DFT results

orthorhombic ordered Ba0.75Sr0.25O2 in Immm was studied in r2SCAN meta-GGA, where its ρ equals 5.438 g/cm3, its average nearest-neighbor distance equals 1.875 Å, its a-axis lattice constant equals 5.304 Å, its lattice parameter b equals 6.819 Å, its unit-cell edge length c equals 10.60 Å and its mean interatomic distance between barium and its 10 nearest neighbouring atoms equals 2.754 Å.
Within r2SCAN meta-GGA, rhombohedral HfSn3S8 in R-3m is found to have a ρ of 4.629 g/cm3, an average nearest-neighbor distance of 2.570 Å, an a-axis lattice constant of 7.384 Å, a unit-cell edge length c of 18.03 Å and a mean distance between the hafnium site and the 6 closest atoms of 2.570 Å.
Within r2SCAN+D3(BJ), orthorhombic NiAgC4N4 in Cmcm is found to have a ρ of 2.811 g/cm3, an average nearest-neighbor distance of 1.319 Å, an a-axis lattice constant of 10.17 Å, a lattice parameter b of 10.24 Å, a unit-cell edge length c of 6.144 Å and a mean interatomic distance between silver and its 4 nearest neighbouring atoms of 2.112 Å.
Within r2SCAN meta-GGA, La2FeCoO6 in R-3 is found to have a ρ of 7.070 g/cm3, an average nearest-neighbor distance of 2.032 Å, an a-axis lattice constant of 5.488 Å, a unit-cell edge length c of 13.20 Å and a mean distance between the cobalt site and the 6 closest atoms of 1.922 Å.
tetragonal Cs2SnClBr5 in I4mm was studied in HSE06 hybrid DFT, where its ρ equals 4.000 g/cm3, its average nearest-neighbor distance equals 2.870 Å, its a-axis lattice constant equals 7.826 Å, its unit-cell edge length c equals 11.11 Å and its mean distance between the tin site and the 6 closest atoms equals 2.591 Å.
Within r2SCAN meta-GGA, monoclinic RbGaBr3 in C2/m is found to have a ρ of 3.537 g/cm3, an average nearest-neighbor distance of 2.626 Å, an a-axis lattice constant of 12.84 Å, a lattice parameter b of 7.519 Å, a unit-cell edge length c of 8.461 Å and a conventional unit cell angle β of 114.8 deg.
Within r2SCAN meta-GGA, Sc2CO in R-3m is found to have a ρ of 3.617 g/cm3, an average nearest-neighbor distance of 2.169 Å, an a-axis lattice constant of 3.356 Å, a unit-cell edge length c of 33.30 Å and a mean distance between the Sc site and its first-shell neighbors of 2.244 Å.
monoclinic Au3Ga3SSe5 in Cm was studied in r2SCAN+D3(BJ), where its ρ equals 6.946 g/cm3, its average nearest-neighbor distance equals 2.409 Å, its a-axis lattice constant equals 15.80 Å, its lattice parameter b equals 3.740 Å, its unit-cell edge length c equals 12.61 Å and its conventional unit cell angle β equals 128.0 deg.
rhombohedral Mo2W5 in R-3m was studied in r2SCAN meta-GGA, where its ρ equals 16.65 g/cm3, its average nearest-neighbor distance equals 2.738 Å, its a-axis lattice constant equals 4.475 Å, its unit-cell edge length c equals 19.17 Å and its mean distance between the molybdenum site and the 14 closest atoms equals 2.921 Å.
hexagonal HgWN2 in P63/mmc was studied in r2SCAN meta-GGA, where its ρ equals 13.08 g/cm3, its average nearest-neighbor distance equals 2.266 Å, its a-axis lattice constant equals 2.961 Å, its unit-cell edge length c equals 13.79 Å and its mean distance between the mercury site and the 6 closest atoms equals 2.845 Å.
tetragonal rhodium aluminide in P4mm was studied in r2SCAN meta-GGA, where its ρ equals 7.907 g/cm3, its average nearest-neighbor distance equals 2.502 Å, its a-axis lattice constant equals 3.035 Å, its unit-cell edge length c equals 11.85 Å and its mean distance between the rhodium site and the 12 closest atoms equals 2.751 Å. When RhAl (Pm-3m) is measured, the density is 8.1 g/cm³ (X-ray).
cubic TiOs2Pb in Fm-3m was studied in r2SCAN meta-GGA, where its ρ equals 16.24 g/cm3, its average nearest-neighbor distance equals 2.763 Å, its a-axis lattice constant equals 6.382 Å and its mean distance between the lead site and the 8 closest atoms equals 2.763 Å.
monoclinic KRbLaSbSe4 in P2/m was studied in r2SCAN meta-GGA, where its ρ equals 4.543 g/cm3, its average nearest-neighbor distance equals 3.065 Å, its a-axis lattice constant equals 7.544 Å, its lattice parameter b equals 4.347 Å, its unit-cell edge length c equals 8.207 Å and its conventional unit cell angle β equals 107.8 deg.
Within r2SCAN meta-GGA, Sc6CoRu3Ni2 in I4mm is found to have a ρ of 6.538 g/cm3, an average nearest-neighbor distance of 2.720 Å, an a-axis lattice constant of 4.502 Å, a unit-cell edge length c of 18.78 Å, a mean interatomic distance between ruthenium and its 14 nearest neighbouring atoms of 2.926 Å and a mean interatomic distance between cobalt and its 14 nearest neighbouring atoms of 2.921 Å.
Ge3S4Se2 in P3m1 was studied in r2SCAN+D3(BJ), where its ρ equals 4.481 g/cm3, its average nearest-neighbor distance equals 2.444 Å, its a-axis lattice constant equals 3.471 Å, its unit-cell edge length c equals 17.90 Å and its mean distance between the germanium site and the 6 closest atoms equals 2.454 Å.
Within GGA-PBEsol, rock-salt SnSe in Fm-3m (+1.2% uniaxial strain along [110]) is found to have a ρ of 6.221 g/cm3, an average nearest-neighbor distance of 2.972 Å, a d_min(Se–first shell) of 2.972 Å, a maximum distance from Se to its first-shell neighbors of 2.980 Å and an average Poisson strain of -0.385 %. In experiments on unstrained SnSe (orthorhombic, Pnma), the density is 6.18 g/cm³.
Within HSE06 hybrid DFT, rhombohedral Pb4GeS4Se in R3m is found to have a ρ of 7.106 g/cm3, an average nearest-neighbor distance of 2.856 Å, an a-axis lattice constant of 4.159 Å, a unit-cell edge length c of 51.88 Å and a mean distance between the germanium site and the 6 closest atoms of 2.838 Å.
tetragonal Hf3ScAg4 in I4mm was studied in r2SCAN meta-GGA, where its ρ equals 10.81 g/cm3, its average nearest-neighbor distance equals 2.886 Å, its a-axis lattice constant equals 4.858 Å, its unit-cell edge length c equals 13.17 Å and its mean distance between the hafnium site and the 14 closest atoms equals 3.159 Å.
Cu3Au-type HfPt3 (-2.25% biaxial strain in the (001) plane) was studied in r2SCAN meta-GGA, where its ρ equals 20.19 g/cm3, its average nearest-neighbor distance equals 2.770 Å, its d_min(Hf–first shell) equals 2.770 Å, its maximum distance from Hf to its first-shell neighbors equals 2.833 Å and its lattice strain Δd/d0 of the (001) planes equals 2.188 %.
NbNO in C2/m was studied in r2SCAN meta-GGA, where its ρ equals 5.030 g/cm3, its average nearest-neighbor distance equals 1.925 Å, its a-axis lattice constant equals 13.06 Å, its lattice parameter b equals 3.851 Å, its unit-cell edge length c equals 6.778 Å and its conventional unit cell angle β equals 107.8 deg.
Within r2SCAN meta-GGA, rhombohedral NaTlSe2 in R-3m is found to have a ρ of 6.303 g/cm3, an average nearest-neighbor distance of 2.900 Å, an a-axis lattice constant of 4.094 Å, a unit-cell edge length c of 20.98 Å and a mean distance between the selenium site and the 6 closest atoms of 2.942 Å.
tetragonal CoPd3Ni4 in P4/mmm was studied in GGA-PBEsol, where its ρ equals 10.53 g/cm3, its average nearest-neighbor distance equals 2.531 Å, its a-axis lattice constant equals 2.616 Å, its unit-cell edge length c equals 14.13 Å and its mean distance between the palladium site and the 12 closest atoms equals 2.607 Å.
orthorhombic SrLiZn2Ga in Imm2 was studied in r2SCAN meta-GGA, where its ρ equals 4.633 g/cm3, its average nearest-neighbor distance equals 2.708 Å, its a-axis lattice constant equals 4.465 Å, its lattice parameter b equals 4.507 Å, its unit-cell edge length c equals 10.51 Å and its mean distance between the lithium site and the 5 closest atoms equals 2.654 Å.
tetragonal sodium monouranate in I4/mmm was studied in r2SCAN meta-GGA, where its ρ equals 5.277 g/cm3, its average nearest-neighbor distance equals 2.074 Å, its a-axis lattice constant equals 4.335 Å, its unit-cell edge length c equals 11.65 Å and its mean distance between the sodium site and the 9 closest atoms equals 2.835 Å. Measurements on Na2UO4 (phase not stated) find a density of 5.51 g/cm³.